Q: What does r2SCAN+rVV10 give for the Al(111)/wz-Al0.67Sc0.33N(0001)/Al(111) heterostructure under short-circuit conditions (8 cation planes thick, ordered alloy with zigzag chains of the rarer cation, fcc Al strained to fit the film, abrupt single-domain model, with 1/3 N removed for each outermost cation at its top interface, polarized away from the top interface, at the interface that the polarization points toward) (remark: not checked against measurements)?
A: The Al–Al contact density across the film/electrode interface is 3.6 per nm², the min. Al–Al contact length, film to electrode is 2.75 angstrom, the mean interfacial contact distance d(Al–Al) between film and electrode is 2.75 angstrom, the N_contacts/A for Sc(film)–Al(electrode) is 10.9 per nm², the minimum distance between Sc in the film and Al in the electrode is 3.05 angstrom and the average Sc–Al contact length (Sc in the film, Al in the electrode) is 3.12 angstrom.